Calculated properties

Compound; Case; Functional; Remark; C_Q (e²qQ/h) of ¹⁷O [MHz]
underdense amorphous InGaZnO4 of density 5.53 g/cm³; "O atom (bonded to 1 In, 1 Ga and 1 Zn; 2.99 Å from the defect) at an O vacancy (charge 0; the missing O was bonded to 3 In and 1 Ga; nearest metals In at 1.7 Å, Ga at 1.8 Å, In at 2.4 Å, In at 2.6 Å and Zn at 3.3 Å)"; HSE06 on r2SCAN geometries; "such values missed their lab check; a learned potential made the glass; the sign means little, as η is near 1"; -5.13
amorphous In-Ga-Zn oxide (In:Ga:Zn = 1:3:6); "O atom (bonded to 1 In, 2 Ga and 1 Zn; 2.91 Å from the defect) at an O vacancy (charge +2; the missing O was bonded to 1 In and 2 Zn; nearest metals In at 2.1 Å, Zn at 2.3 Å, Zn at 3.0 Å, Ga at 3.3 Å and Zn at 3.4 Å)"; LAK on r2SCAN geometries; "such values missed their lab check; a learned potential made the glass"; 2.05